Simulation summary

When Ag₃AuSb₄Te₄ (space group Pc, #7) (temperature: 300) is calculated with r2SCAN+rVV10, the max. principal κL (300 K, BTE, r2SCAN) is 1.59 W m⁻¹ K⁻¹, the Tr(κL)/3 of the isotopically pure material at 300 K (BTE, r2SCAN functional) is 1.26 W m⁻¹ K⁻¹, the four-phonon scattering rate of heat-carrying phonons normalized to their total rate at 300 K (Boltzmann equation, r2SCAN functional) is 13.3 %, the r2SCAN BTE mean free path Λ50 at 50% thermal conductivity accumulation at 300 K is 37.9 nm, the aa component of the lattice thermal conductivity tensor at 300 K (BTE with r2SCAN force constants) is 1.41 W m⁻¹ K⁻¹ and the b-axis lattice thermal conductivity at 300 K from the Boltzmann transport equation with r2SCAN is 0.78 W m⁻¹ K⁻¹.
When GaSn9 (space group I-4) is calculated with DFT (r2SCAN), the resistivity ρ at 300 K is 29.5 μΩ cm.
We ran DFT (PBEsol) on ScPtZn (space group Cmcm) and found that its minimum eigenvalue of the electron-phonon resistivity tensor ρe-ph at 300 K is 9.17 μΩ cm, its electrical resistivity anisotropy ratio (max/min) is 2.40, its phonon-limited electrical resistivity at 77 K from the Ziman formula is 2.40 μΩ cm, its relative temperature coefficient of the electron-phonon resistivity, d(ln ρ)/dT, at 300 K is 0.359 % per K, its electron momentum relaxation time at 300 K (Drude model) is 14.1 fs and its DFT-PBEsol intraband plasma frequency is 4.93 eV.
We ran DFT (r2SCAN) on the Sc₃Os₃Ge₂Si(101̄0) surface (space group P6̄2m, #189) and found that its specific surface energy is 2.19 J m⁻².